Simulation summary

formula & space group & method & remark & result \\
\hline
magnesium cadmium zinc telluride (MgCd$_2$ZnTe$_4$) & I$\bar{4}$, #82 & r²SCAN+rVV10 & - & gap slope with pressure 88.7 meV/GPa; calculated gap slope with log volume -3.87 eV; calculated least direct gap slope with log volume -3.87 eV; hydrostatic bulk modulus 43.7 GPa \\
rock-salt HfC & - & DFT-r2SCAN & - & electrons per atom (filled shells, Hf 5d) 2.8; electrons per atom (filled shells, C 2p) 3.4; band centre from the Fermi level (filled shells, C 2p) -2.85 eV \\
Mg$_2$Te$_2$O$_7$ & Cm, #8 & DFT-r2SCAN & elastically unstable & elastic constant (C46) 21.1 GPa \\
C$_{14}$H$_{16}$B$_2$F$_4$N$_4$ & P2$_1$/c, #14 & r²SCAN+rVV10 & - & distance to the next valence band 0.00 eV \\
Ti-Ta-W compound TiTa$_4$W$_3$ & Pmmm, #47 & DFT-r2SCAN & - & resistivity times mean free path along worst axis 13.5 ×10⁻¹⁶ Ω m² \\
platinum titanium telluride (PtTi$_2$Te$_6$) & P$\bar{3}$1m, #162 & r²SCAN+rVV10 & - & plasma frequency 1.55 eV; rms Fermi velocity 2.36 ×10⁵ m/s; resistivity times mean free path 66.2 ×10⁻¹⁶ Ω m²; lowest plasma frequency 0.28 eV; highest plasma frequency 1.89 eV; resistivity times mean free path along best axis 45.6 ×10⁻¹⁶ Ω m² \\
Pd6InTe2 & P-62m & DFT-r2SCAN & - & volume 18.0 Å³/atom \\
Pt$_2$AcSr & #38 & DFT-r2SCAN & - & unscreened plasma energy of free electrons 4.20 eV; least unscreened plasma energy over polarisations 3.84 eV; lowest plasmon 6.85 eV; sunlight absorbed by an opaque piece 52 %; daylight through a 10 nm film 29 %; width of hyperbolic range 0.00 eV \\
behierite (TaBO$_4$) & - & r²SCAN shifted to the HSE06 gap & - & onset of direct absorption at 1 per μm 5.43 eV; calculated onset above band gap 0.18 eV; onset of direct absorption at 10 per μm 5.75 eV; direct absorption at 589 nm 0.00 per μm; efficiency of an ideal solar cell 0.5 μm thick by direct absorption 0.0 % \\
Y-Co-Au-Al compound Y$_2$CoAuAl$_4$ & Amm2, #38 & DFT-r2SCAN & - & absorption of a small sphere in water (400 to 700 nm) 16 μm²/μm³; absorption of a small sphere in water (700 to 1350 nm) 4.7 μm²/μm³ \\
Ti2VO4 & Fdd2 & r²SCAN+U & - & electrons per atom (filled shells, Ti 3d) 2.2; band centre from the valence band top (filled shells, Ti 3d) -3.67 eV; electrons per atom (filled shells, V 3d) 3.5; band centre from the valence band top (filled shells, V 3d) -1.75 eV; electrons per atom (filled shells, O 2p) 5.0; band centre from the valence band top (filled shells, O 2p) -5.54 eV \\
zirconium tungsten germanide (ZrWGe) & Pnma, #62 & DFT-r2SCAN & - & states at Fermi level with spin-orbit coupling 0.37 per eV per atom \\